First-principles data

At the DD-r²SCAN level, Zn on Al's site next to interstitial H in alpha-Al2O3 in R-3c (net spin 1 μB at charge +1 and 0 μB at charge 0) (remark: such values missed their lab check) shows a reorganisation energy λ for q = +1, starting at the q = 0 equilibrium geometry of 1.34 eV, a Huang–Rhys factor S for relaxation in charge state +1 from the geometry of charge state 0 of 28, an effective phonon energy ħΩ in charge state +1, along the +1/0 configuration coordinate of 39 meV, a reorganisation energy λ for q = 0, starting at the q = +1 equilibrium geometry of 1.71 eV, a Huang–Rhys factor S for relaxation in charge state 0 from the geometry of charge state +1 of 33 and an effective phonon energy ħΩ in charge state 0, along the +1/0 configuration coordinate of 44 meV.